formula; space group; case; theory; γ_surf [J m⁻²]
TaNbO5; Pmc21; (001) surface; r2SCAN+rVV10; 0.9
trigonal TaTeSe(0001) surface; P3̄m1, no. 164; -; r2SCAN+rVV10; 0.2
YNiSn3; Cmmm; (101) surface, no spin; r²SCAN; 0.9
cubic W₃Al(100) surface; Pm3̄n, no. 223; -; r²SCAN; 3.2
SnIrBr5; P21; (10-2) surface; r²SCAN; 0.0
cubic Ba₂BiAlO₆(311) surface; Fm3̄m, no. 225; -; r2SCAN+rVV10; 1.0
orthorhombic Pd₃B₂(310) surface; Pbcn, no. 60; -; r²SCAN; 1.2
orthorhombic CsZr₁₈Se₄S₁₂(001) surface; Cmm2, no. 35; -; r²SCAN; 0.2